First-principles data

## amorphous SiO2 with 4.1 OH per nm², surface O atom (bonded to Si, and to Al of the adsorbate; 2.2 Å below the adsorbate-free surface's top heavy atom) beside reacted AlHMe2 (split into C2H6Al (on O) and H (on Si)), coverage 0.69 per nm²
r2SCAN on r2SCAN+rVV10 geometries results
remark: one small patch, and a learned potential made the glass; the surface is metastable, as it has a lower form; other products may be lower
Bader effective charge of oxygen in the ground state: -1.63 e
final-state Bader charge of O, including the core-hole charge: -0.91 e

## alpha-aluminum oxide (R-3c), Os_Al, in the q = -1 charge state
r²SCAN results
q_Bader(O) averaged over 6 atoms 2.1 Å from the defect center: -1.55 e
Bader charge of one Al atom 2.6 Å from the defect center: 2.51 e
q_Bader(Al) averaged over 3 atoms 2.8 Å from the defect center: 2.51 e
q_Bader(O) averaged over 3 atoms 3.3 Å from the defect center: -1.67 e
q_Bader(Al) averaged over 3 atoms 3.3 Å from the defect center: 2.51 e
q_Bader(Al) averaged over 2 atoms 3.6 Å from the defect center: 2.51 e

## clean (001)-oriented monoclinic HfO2 surface, surface O atom (bonded to H and 2 Hf; 0.1 Å above the adsorbate-free surface's top heavy atom) beside reacted EtSH (split into C2H5S (on Hf) and H (on O)), adsorbed at an areal density of 0.95/nm²
r2SCAN on r2SCAN+rVV10 geometries results
remark: the surface is metastable, as it has a lower form; other products may be lower
Bader effective charge of oxygen in the ground state: -1.38 e
final-state Bader charge of O, including the core-hole charge: -1.02 e